DFT results

Compound	Symmetry	Case	Functional	Remark	Defect formation energy [eV]
CuInCl4	I-4	neutral In-on-Cu antisite (In_Cu), 30-site supercell, all Δμ = 0 relative to the elemental phases	DFT-r2SCAN	-	0.0
AlB6P5As2	Cm	neutral As vacancy (next to 1 B), 42-atom cell, from the pure elements	DFT-r2SCAN	doubtful: a missing or small moment may come from starting with too little spin, or none	-1.5
Sr2Zn4GeSi3	P-4m2	neutral Si-on-Zn antisite (Si_Zn) (site 3 of 3), 30-site supercell, all Δμ = 0 relative to the elemental phases	DFT-r2SCAN	-	0.7
CoAgCu	C2/m	neutral Co vacancy, 36-atom cell, from the pure elements	DFT-r2SCAN	-	0.7
Hf2NbC3	P-3m1	neutral Nb-on-Hf antisite (Nb_Hf), 24-site supercell, all Δμ = 0 relative to the elemental phases	LAK	doubtful: it includes the strain energy of another functional's geometry	0.8
Sc3Cu6Ga5	C2/m	neutral native Sc interstitial (Sc_i), 28-site supercell, all Δμ = 0 relative to the elemental phases	DFT-PBEsol	-	0.7
MgZn2S2Te	P3m1	neutral Mg vacancy (V_Mg), 54-site supercell, all Δμ = 0 relative to the elemental phases	DFT-PBEsol	doubtful	3.9
InAsS3	-	neutral As-on-S antisite (As_S) (next to 2 As and 1 In) in a sheet, 20-site supercell, all Δμ = 0 relative to the elemental phases	DFT (LDA)	doubtful: it includes the strain energy of another functional's geometry	1.5
Ba3Sc2NbO9	P-3m1	neutral Sc vacancy (V_Sc), 30-site supercell, all Δμ = 0 relative to the elemental phases	DFT-HSE06	doubtful: it includes the strain energy of another functional's geometry	16.9
LaY2Cu2Al7	C2/m	neutral Al vacancy (7-fold site), 36-atom cell, from the pure elements	PET-OMat-S (machine-learned potential)	-	1.9
IrCu7	Fm-3m	neutral Cu-on-Ir antisite (Cu_Ir), in the copper-rich limit, using a cell of 32 atoms	PET-MAD-S 1.6 (machine-learned potential)	-	0.1
Ta3WS6Te2	P1	neutral S vacancy (V_S) (site 4 of 6), 24-site supercell, all Δμ = 0 relative to the elemental phases	HSE06+D3(BJ)	doubtful: it includes the strain energy of another functional's geometry	3.9
Nb2RuSi2	C2/m	neutral Ru vacancy (V_Ru), 30-site supercell, all Δμ = 0 relative to the elemental phases	MACE-MPA-0 (machine-learned potential)	doubtful: it relaxed to a cell whose proportions differ from the given one's by over 8%	2.0
SrTe2	I4/mcm	neutral Sr vacancy, 48-atom cell, Te-rich	r2SCAN+D4	-	0.8
Mg3Y3PdCuAl	P3	neutral Mg vacancy (V_Mg), 27-site supercell, all Δμ = 0 relative to the elemental phases	DFT-PBEsol	-	1.8
Y8GaSb3Te4	R-3m	neutral Te vacancy (V_Te) (site 2 of 2), 32-site supercell, all Δμ = 0 relative to the elemental phases	DFT (LDA)	doubtful: it includes the strain energy of another functional's geometry	4.4
In7GaSe6S2	P1	neutral Ga-on-In antisite (site 6 of 7), 32-atom cell, from the pure elements	HSE06+D3(BJ)	doubtful: it includes the strain energy of another functional's geometry	0.1
La4Pt3Zn	Pmm2	neutral Pt vacancy (V_Pt) (site 3 of 3), 32-site supercell, all Δμ = 0 relative to the elemental phases	DFT-HSE06	doubtful: it includes the strain energy of another functional's geometry	3.0
Ca3MgIn12	P4/mmm	neutral In vacancy (V_In) (site 3 of 5), 32-site supercell, all Δμ = 0 relative to the elemental phases	PET-MAD-S 1.6 (machine-learned potential)	-	0.7
Sc4InS2	Cmcm	neutral In vacancy, 28-atom cell, from the pure elements	DFT-r2SCAN	-	2.4
Y3PdZn3Si2	P31m	neutral Zn vacancy (V_Zn), 27-site supercell, all Δμ = 0 relative to the elemental phases	DFT-HSE06	doubtful: it includes the strain energy of another functional's geometry	1.7
LaCuZnGa2	I-4m2	neutral Ga vacancy (V_Ga), 25-site supercell, all Δμ = 0 relative to the elemental phases	DFT (LDA)	doubtful: it includes the strain energy of another functional's geometry	2.3
MnWO4	Cmcm	neutral W vacancy (V_W), 36-site supercell, all Δμ = 0 relative to the elemental phases	optPBE-vdW	not the ground state; doubtful: it includes the strain energy of another functional's geometry	9.0
Cd6HgTe7	P1	neutral H in an interstitial position (H_i), 28-site supercell, all Δμ = 0 relative to the elemental phases	PET-OMAD-S (machine-learned potential)	-	1.0
Ga2Sn2Bi	I4/mmm	neutral Ga vacancy (V_Ga), 25-site supercell, all Δμ = 0 relative to the elemental phases	DFT (LDA)	doubtful: it includes the strain energy of another functional's geometry	0.5
GdNi2O4	I4_1/a	neutral native O interstitial (O_i), 28-site supercell, all Δμ = 0 relative to the elemental phases	DFT-PBEsol	-	2.0
Sc4IrAl3	Pmmm	neutral Sc-on-Al antisite (Sc_Al) (next to 6 Al and 8 Sc), 32-site supercell, all Δμ = 0 relative to the elemental phases	r2SCAN+SOC	-	1.4
SrMg2Zn9	C2/m	neutral He in an interstitial position (He_i), 36-site supercell, all Δμ = 0 relative to the elemental phases	PET-MAD-S 1.6 (machine-learned potential)	-	1.9
Sn3Si4C3	P1	neutral Si vacancy (site 3 of 4), 30-atom cell, from the pure elements	DFT-r2SCAN	doubtful: a label or description may not fit the structure that was computed	0.0
Cu6SnO8	Fm-3m	neutral Cu vacancy (V_Cu), 30-site supercell, all Δμ = 0 relative to the elemental phases	SevenNet-l3i5 (machine-learned potential)	-	1.4
KHBr2	P63/mmc	neutral H interstitial, 32-atom cell, from the pure elements	r2SCAN+D3(BJ)	doubtful: it includes the strain energy of another functional's geometry	1.1
Rb3CoH6	Fm-3m	neutral native Rb interstitial (Rb_i), 40-site supercell, all Δμ = 0 relative to the elemental phases	DFT-PBEsol	-	4.2